Computed values

formula; space group; system; method; result
CaIn2Ir2; I4/mmm; I4/mmm starting geometry; PBEsol; computed energy band gap 0.0 eV
C14N2H6SeS; P1; -; HSE06+D3(BJ); effective mass of electrons 0.44 m₀
FeNiPt6; P4/mmm; -; PBEsol+DMFT; "maximum PM-phase persistent d-shell moment 2.927 Bohr magnetons; maximum instantaneous local moment of a d shell 3.084 Bohr magnetons"
Cs6OSe2; P-3m1; under 1.5 GPa pressure; LDA; mh* (harmonic average over directions) 0.934 m₀
F6GaKNi; P312; all spins aligned parallel; PBEsol; magnetic moment per atom 0.2 μB/atom
C18H4I4N4S4; P-1; -; HSE06; computed minimum direct energy gap 2.228 eV
SrMoO4 (strontium molybdate); I4/mcm; -; PBEsol; effective mass of electrons 1.11 m₀
Pd3Pt3V2; Pmmm; -; SevenNet-0 (machine-learned potential); formation energy per atom -0.4 eV per atom
HgS2Se2Zn3; Pmm2; -; PBEsol; cell volume per atom 22 Å3/atom
K3BAs2; C2/c; -; PBEsol; effective mass of electrons 0.52 m₀
AuPdSn; R3m; -; r2SCAN; formation energy per atom -0.2 eV per atom
Co7Ag; P-6m2; -; r2SCAN; magnetic moment per atom 1.6 μB/atom